## Ge3 Pd3 Si1 Zr1 (Pm, No. 6)
r2SCAN+SOC results
electronic density of states near the Fermi level (within about 0.4 eV): 0.453 states/eV per atom

## Ge1 Mn3 (Pm-3m, No. 221)
hybrid DFT (HSE06) results
electronic density of states near the Fermi level (within about 0.4 eV): 0.410 states/eV per atom
spin polarisation near the Fermi level: -43.11 %
maximum site-projected spin moment: 3.283 Bohr magnetons
experiment: Ge1 Mn3 (hexagonal, P63/mmc): ordered moment 2 μB (for Mn, neutron diffraction)

## V1 W1 (Pm-3m, No. 221), Mo_V defect, 1 out of 16
MGGAC results
electronic density of states near the Fermi level (within about 0.4 eV): 0.837 states/eV per atom

## Cu5 Si1 (Cm, No. 8), Si_Cu^× defect (site 3 of 5), 36-atom supercell
DFT (PBEsol) results
electronic density of states near the Fermi level (within about 0.4 eV): 0.294 states/eV per atom

## Ir10 La6 Pd2 Sb9 Sc3 (C2, No. 5), intermediate defect pair
r2SCAN+SOC results
electronic density of states near the Fermi level (within about 0.4 eV): 0.613 states/eV per atom

## NbIr3 (Pm-3m), Ru substituting for Nb, 1 in 8
DFT (PBEsol) results
electronic density of states near the Fermi level (within about 0.4 eV): 0.570 states/eV per atom

## Cu3 Sn1 (P6_3/mmc, No. 194), Pt_Cu defect, doped with 16.7% platinum
LAK results
electronic density of states near the Fermi level (within about 0.4 eV): 0.327 states/eV per atom

## Fe3 Ni1 (P2/m, No. 10), Co_Fe defect (8-fold site), doped with 16.7% cobalt
DFT-LDA results
electronic density of states near the Fermi level (within about 0.4 eV): 1.122 states/eV per atom
spin polarisation near the Fermi level: -39.45 %
total spin moment per cell: 15.71 Bohr magnetons
maximum site-projected spin moment: 2.526 Bohr magnetons

## Bi1 Hf6 Pt1 (Pm-3, No. 200), V_Pt^× defect, 32-atom supercell
DFT (r2SCAN) results
electronic density of states near the Fermi level (within about 0.4 eV): 0.821 states/eV per atom

## Zr6RhSn (Pm-3)
rVV10 results
electronic density of states near the Fermi level (within about 0.4 eV): 1.160 states/eV per atom

## 4Ha-TaSe2, La_Ta defect (site 2 of 3), 1 out of 16
r2SCAN+D3(BJ) results
remark: doubtful: the cells may differ in a second way, such as a distortion that only some of them made, so their differences needn't come from the stated change
electronic density of states near the Fermi level (within about 0.4 eV): 0.528 states/eV per atom

## Cr1 N6 V1 W4 (P3m1, No. 156), In_Cr defect, 1 out of 4
DFT (PBEsol) results
electronic density of states near the Fermi level (within about 0.4 eV): 0.438 states/eV per atom
spin polarisation near the Fermi level: 9.25 %
total spin moment per cell: 4.571 Bohr magnetons
maximum site-projected spin moment: 1.274 Bohr magnetons

## bcc Nb
DFT (PBEsol) results
electronic density of states near the Fermi level (within about 0.4 eV): 1.370 states/eV per atom

## Au12 In1 Mg3 (P4/mmm, No. 123)
BLYP results
electronic density of states near the Fermi level (within about 0.4 eV): 0.309 states/eV per atom

## CaLa2SnO (P4/mmm)
MS-B86bl results
electronic density of states near the Fermi level (within about 0.4 eV): 0.731 states/eV per atom

## Cu2In3 (P-3m1)
N12 results
electronic density of states near the Fermi level (within about 0.4 eV): 0.343 states/eV per atom